{"formula": "BaS3", "sg": "P-42_1m, No. 113", "case": "(110) plane strained biaxially by -1%", "xc": "PBEsol", "longitudinal wave velocity of the polycrystalline aggregate [km s⁻¹]": 4.414, "transverse acoustic velocity vT in polycrystalline form [km s⁻¹]": 2.563, "Debye temperature (elastic) [K]": 295.9}
{"formula": "fluorite CdF2", "sg": "Fm-3m", "case": "on the lattice of HgF2", "observed": "unstrained CdF2 (fluorite, Fm-3m): longitudinal speed of sound = 4.829 km/s (295 K, Hill average of single-crystal constants, ultrasonic pulse), transverse speed of sound = 2.274 km/s (295 K, Hill average of single-crystal constants, ultrasonic pulse), Debye temperature = 328.5 K (calorimetric)", "xc": "PET-OMAD-S (machine-learned potential)", "longitudinal wave velocity of the polycrystalline aggregate [km s⁻¹]": 3.962, "transverse acoustic velocity vT in polycrystalline form [km s⁻¹]": 1.658, "Debye temperature (elastic) [K]": 230.9}